Calculated properties

crystal & space group & case & theory & remark & result \\
\hline
an extra O atom in amorphous W36Si14N50 & - & in one cell, at the highest saddle of the easiest endless path, with nearby atoms Si 1.64, Si 1.66, N 2.16 Å away, without zero-point energy & RPBE on rescaled r2SCAN geometries & not checked against measurements; for H in metallic glasses such barriers are mostly above the measured ones; a learned potential made the glass & activation energy of permeation (per atom, from triplet O2 gas) 0.15 eV; activation energy of diffusion 3.36 eV \\
the gas-phase reaction RuO4 + Si(NH2)4 → RuO3(NHSi(NH2)3)(OH) & - & second reactant: a molecular model of an amino group; surface modeled: silicon nitride & ωB97X-D3(BJ) & a species has a lower, rearranged form & reaction entropy at 298 K and 1 bar -135.0 J/(mol K); zero-point contribution to the reaction enthalpy 2.6 kJ/mol \\
Zr in place of Al at the 180° domain wall on (10-10) in wurtzite AlN & - & the zigzag inversion boundary IDB*, charge +1, one defect per 185 Å² of wall, wall moving held flat & r2SCAN+rVV10 & not checked against measurements; uncorrected for its images' field, which can attract the wall & barrier for the wall to step through the defect (easier direction) 5.491 eV; barrier for the wall to step through the defect (harder direction) 5.517 eV; highest overall climb for the wall to pass the defect (easier direction) 6.071 eV; highest overall climb for the wall to pass the defect (harder direction) 6.072 eV \\
interstitial oxygen in amorphous InGaZnO4 quenched at 270 K/ps & - & q = -1, O bound to Ga (1.97 Å), Ga (2.04 Å) and Ga (2.08 Å) & r²SCAN & a learned potential made the glass; a lower form of another sort isn't counted; the holes would rather be in the valence band & Bader charge of that O -0.95 e \\
carbon & Fd-3m & N on a lattice site, +1 charge state, 1 × 10²⁰ defects per cm³, excluding phonon scattering by free carriers & HSE06 (partly with r2SCAN force constants) + T-matrix and Boltzmann transport & the same calculation in r2SCAN missed its lab check on dopants that give free carriers & mean phonon-defect scattering rate from the mass change alone (4 THz) 0.0011 ns⁻¹; mean phonon-defect scattering rate from the mass change alone (6 THz) 0.0060 ns⁻¹; mean phonon-defect scattering rate from the mass change alone (8 THz) 0.021 ns⁻¹; mean phonon-defect scattering rate from the mass change alone (12 THz) 0.14 ns⁻¹; mean phonon-defect scattering rate from the mass change alone (16 THz) 0.76 ns⁻¹; mean phonon-defect scattering rate from the mass change alone (24 THz) 2.7 ns⁻¹ \\
rutile TiO2 with 4 F for O and 1 Ti vacancy in 16 formula units & - & lowest arrangement found, stress-free, space group P1, the ideal rutile cell's axes a ≤ b & LDA & the same calculation in r2SCAN+rVV10 missed its lab check; the cell is polar, so this may be a frozen ferroelectric's response; undoped rutile TiO2 comes out much too soft & soft-mode frequency along a 81 cm-1; soft-mode frequency along b 78 cm-1; soft-mode frequency along c 80 cm-1; soft-mode share of the ionic permittivity along a 0.12; soft-mode share of the ionic permittivity along b 0.21; soft-mode share of the ionic permittivity along c 0.20 \\
cyclo-CCH(O)CH2CH2CHCH adsorbed on Ru(10-11) & - & - & r2SCAN+rVV10//rev-vdW-DF2 & the same calculation in rev-vdW-DF2 missed its lab check & formation energy (against H2O(g), CH4(g) and H2(g)) 4.98 eV \\
dissociation of InHFCl into InHF and Cl in the gas phase & - & - & B2GP-PLYP-D3(BJ)//ωB97X-D3(BJ) & not checked against measurements & bond dissociation energy at 0 K 3.85 eV \\
perovskite SrTiO3 with 1 W for Ti and 1 Sr vacancy in 8 formula units & - & lowest arrangement found, stress-free, space group R3, pseudocubic axes a ≤ b ≤ c, single domain at 0 K and fixed strain & r2SCAN+rVV10 with PBEsol's Born charges and ε∞ & this method missed its lab check; the cell is polar, so this may be a frozen ferroelectric's response; omits the quantum motion that keeps real SrTiO3 non-polar & lowest principal static permittivity 91.5; middle principal static permittivity 137; highest principal static permittivity 137 \\
a layer of atomic O on the Al-terminated Al3Ti(110) surface & - & 10.0 O atoms/nm² & BEEF-vdW on rescaled rev-vdW-DF2 geometries & the same calculation in rev-vdW-DF2 missed its lab check on pure metals; the layer reconstructs the surface, and other reconstructions may be lower; metastable, as a structure with one of the layer's atoms under the surface lies lower & mean adsorption energy per O atom (O taken from gaseous H2O minus H2, negative if exothermic) -1.79 eV \\
*SiH3F → *SiH2F + *H on TaSi2(10-12) (Si-terminated) & - & - & harmonic transition-state theory on optB88-vdW//rev-vdW-DF2 & the same calculation in rev-vdW-DF2 missed its lab check on barriers & log10 of the forward rate constant in s⁻¹ (200 °C) 12.7; log10 of the forward rate constant in s⁻¹ (300 °C) 12.8; log10 of the forward rate constant in s⁻¹ (400 °C) 12.9; log10 of the backward rate constant in s⁻¹ (300 °C, per site at unit coverages) 9.7; log10 of the reaction probability per collision from the gas (300 °C) 0.0 \\
Mo(CO)2(NH3) → Mo(CO)2 + NH3 (gas phase) & - & - & ωB97M-V//ωB97X-D3(BJ) & not checked against measurements; a ground state's spin is unsure & bond dissociation energy at 0 K 1.22 eV \\
Pt2W & Immm & lattice constants ordered as a < b < c & r²SCAN & - & lattice constant a 2.773 Å; lattice constant b 3.956 Å; lattice constant c 8.300 Å \\
amorphous indium gallium zinc oxide with an atomic ratio of In:Ga:Zn = 3:1:1 & - & O atom (bonded to 1 In and 2 Zn; 2.73 Å from the defect) at interstitial H (charge -1; as H on metal; nearest metals In at 1.9 Å, In at 2.0 Å, In at 2.7 Å, Zn at 2.9 Å and In at 3.2 Å) & HSE06 on r2SCAN geometries & such values missed their lab check; a learned potential made the glass; usually not the lowest form at this charge; includes a lasting rearrangement of the glass & quadrupole coupling C_Q of ¹⁷O 5.83 MHz \\
the reaction CH2NC(CH3)NC* + O* → CHNC(CH3)NC* + OH* on Co(0001) & - & - & r2SCAN+rVV10//rev-vdW-DF2 & the same calculation in rev-vdW-DF2 missed its lab check; its magnetic state may differ from rev-vdW-DF2's & activation barrier from the separately adsorbed reactants 1.00 eV \\
interstitial O at the asymmetric 61.9° grain boundary (1 -5 5)/(-7 -1 1) (Σ17) in bcc Mo & - & site ranked 26 of 60 from the most stable by a learned potential, 0.71 solute atoms per nm² & GGA-PBEsol & not checked against measurements & segregation energy from its most stable site in bulk Mo (negative if bound) -1.81 eV \\
a free-standing (101) film of 8 cation layers cut from polar orthorhombic (Pca21) HfO2 & - & polar axis c, with 3 H2O taken up on each face and 1 × (H⁺ taken off on the positive face and H⁺ added on the negative face) per 36 Å² cell & one-shot HSE06 on r2SCAN+rVV10 orbitals and geometries & not checked against measurements & surface energy (mean of both faces, relative to the crystal and free H2O at 0 K) -0.1 J/m²; energy relative to the bulk monoclinic (P21/c) phase and free H2O at 0 K 53.2 meV per cation; energy of the crystal that it was cut from relative to the bulk monoclinic (P21/c) phase 71.9 meV per cation; energy change from the bare film (per cell, taking up H2O, negative if favorable) -9.073 eV \\
gaseous Ir(O2CH)2 & - & name: bis(formato)iridium & ωB97M-V//ωB97X-D3(BJ) & - & change in the cation's energy on relaxing from the neutral's geometry -0.10 eV \\
MgO:Be (rock salt, 4 Be_Mg in 16 f.u.) & - & epitaxial (111) film, in-plane biaxial strain of +2%, single quasirandom supercell with P1 symmetry, a ≤ b ≤ c in pseudocubic notation & r2SCAN+rVV10 & not checked against measurements; for one orientation of the dopants & lattice constant a 4.189 Å; lattice constant b 4.203 Å; lattice constant c 4.223 Å; volume per formula unit 18.55 Å³; largest deviation of a cell angle from 90° 2.5 degrees \\
Au(111) with 7.7×10¹⁴ F/cm² on its terrace & - & etch step *AuF + *F → AuF2(g) (the Au is an adatom, and takes F from the terrace), 1.16 nm² slab cell & r2SCAN+rVV10 & not checked against measurements & reverse barrier (from the adsorbed products) 1.19 eV \\
an adlayer of atomic H on Si-terminated tetragonal MoSi2(112) & - & 1.24 nm² cell & rev-vdW-DF2 & - & work function (7.3 per nm²) 4.85 eV; mean Bader charge per adsorbate (7.3 per nm²) -0.53 e; work function (9.7 per nm²) 4.74 eV; mean Bader charge per adsorbate (9.7 per nm²) -0.48 e; work function (12.1 per nm²) 4.63 eV; mean Bader charge per adsorbate (12.1 per nm²) -0.50 e \\
(2×1) phase of H-covered Si(001) & - & reaction H* + H* → H2(g) (recombinative desorption) at neighbouring atoms of two dimers in one row (Si-H and C-H), in-plane supercell area 2.36 nm² & r2SCAN+rVV10 & - & H-H distance at the transition state (a bond that the reaction forms) 0.91 Å; Si-H distance at the transition state (a bond that the reaction breaks) 2.09 Å; C-H distance at the transition state (a bond that the reaction breaks) 1.71 Å; lower bound on the transition state's imaginary frequency 774 cm-1 \\
C54-titanium disilicide & - & Ni replacing Ti & GGA-PBEsol & not checked against measurements & relaxation volume -5.1 Å³; slope of the formation energy with tensile biaxial strain in the (001) plane 92 meV/%; slope of the formation energy with tensile strain under uniaxial stress along [100] 59 meV/% \\
amorphous form of Ga2O3 & - & Ga atom (bonded to 4 O at 1.83 to 1.89 Å), quenched sample no. 4, free of defects & HSE06 on r2SCAN geometries & such values missed their lab check; a learned potential made the glass; the sign means little, as η is near 1 & quadrupole coupling C_Q of ⁷¹Ga 10.6 MHz \\
free-standing (001) slab of polar orthorhombic (Pca21) Hf0.5Zr0.5O2 with 6 cation layers & - & polar axis c, Hf and Zr in alternate planes, 1×2 cell, with 2 × (OH⁻ added on the positive face and H⁺ added on the negative face), doped with 1 Si for Hf per 53 Å² cell, dopants in the outermost cation layer at the polarization's positive face & PBEsol on r2SCAN+rVV10 geometries & not checked against measurements & solution energy (taking up α-cristobalite and giving off monoclinic HfO2) 0.012 eV per Si \\
transition state of the gas-phase oxidative addition Rh(acac) + CH3OH → RhH(CH3O)(acac) & - & singlet path; acac: acetylacetonate & ωB97X-D3(BJ) & - & magnitude of the imaginary frequency 1250 cm-1; Rh-C distance (additional bond between the two reactants) 2.32 Å; Rh-C Mayer bond order (additional bond between the two reactants) 0.23; Rh-H distance (additional bond between the two reactants) 1.86 Å; Rh-H Mayer bond order (additional bond between the two reactants) 0.22; total Hirshfeld charge on the first reactant's atoms 0.04 e \\
wet-etch step in which aqueous F⁻ breaks the Ge-Si bond of the SiGe cluster model Ge(SiH3)2(OH)-SiH3 & - & 1 M etchant, 3 more waters treated explicitly, direct channel with no intermediate adduct, distinct from the lowest-lying path found & ωB97M-V/SMD//B3LYP-D4 & this method missed its lab check; rough, as a constrained structure stands in for a saddle; ωB97M-V's barriers for Ge and SiGe are far above those from measured etch rates & Gibbs energy barrier at 25 °C (largest rise from the reactants or any minimum reached first) 142.2 kJ/mol \\
anatase titanium(IV) oxide & - & La replacing Ti & r2SCAN with HSE06 band edges & such peaks were too low in GaN; this method missed its lab check on levels & emission peak if radiative (electron capture at charge 0) 1.23 eV \\
bare Pt(111) slab & - & reaction MoO2Cl2 → MoO2Cl* + Cl* at a full inhibitor layer of acetylacetone (enol) (bound by Hacac → C5H7O2* + ½ H2; 2.4 per nm²), in-plane cell area 1.67 nm² & optB88-vdW//r2SCAN+rVV10 & not checked against measurements; the inhibitors move aside, over an unknown barrier & reaction energy (from the separated reactants to the adsorbed products) -0.73 eV \\
gaseous ethyldimethylamine (NEtMe2) & - & N atom (bonded to 3 C), isolated molecule & HSE06 ΔSCF on r2SCAN+rVV10 geometries & - & core-level N 1s binding energy (from the vacuum level, calibrated to one measured line) 404.59 eV; core-level N 1s binding-energy shift (relative to N bonded to 3 H in gaseous NH3) -0.93 eV \\
tetragonal SrTiO3 & I4/mcm & vacancy of O next to a vacancy of Sr, charge +1, spin 1/2, on the O site with 4 Sr and 2 Ti at a mean 2.49 Å, about C1 symmetry, nucleus: Sr with 11 O at 2.58 to 2.82 Å, 2.58 Å from the atom with the most spin & DD-PBE0 on HSE06 geometries & this charge is never the stable one; some of the distortion may be the host's own; the isotropic part lacks core polarization & isotropic ⁸⁷Sr hyperfine coupling a 5.58 MHz; axial ⁸⁷Sr hyperfine coupling b (A∥ = a + 2b) -0.44 MHz \\
alpha-quartz silicon(IV) oxide & - & P–F complex (P(Si)–F(O)), charge +1, spin 1/2, about C1 symmetry, nucleus: O with 1 P at 1.53 Å and 1 Si at 1.68 Å, 1.53 Å from the atom with the most spin & DD-PBE0 on HSE06 geometries & this charge is never the stable one & isotropic ¹⁷O hyperfine coupling a -64.3 MHz; axial ¹⁷O hyperfine coupling b (A∥ = a + 2b) -19.1 MHz; quadrupole coupling eQVzz/h of ¹⁷O -7.33 MHz; net spin on the atom (in its Voronoi cell) 0.102 electrons \\